Simulation summary

CsNa2InCl6 [R3] | B3PW91 | theoretical smallest valence-to-conduction band gap at the same k-point: 5.420 eV
Li7TaO6 [R3], +1.2% uniaxial strain along [0001] | HSE06 | theoretical smallest valence-to-conduction band gap at the same k-point: 6.320 eV
antifluorite Li<sub>2</sub>Te, biaxial ε<sub>∥</sub> = -1%, (001) plane | LC-ωPBE | theoretical smallest valence-to-conduction band gap at the same k-point: 8.683 eV | strain energy: 1.022 meV per atom | direction-averaged in-plane stress σ<sub>ip</sub> (positive for tension): -0.624 GPa
BaCuBSe3 [C2/m] | PBEsol | theoretical smallest valence-to-conduction band gap at the same k-point: 0.610 eV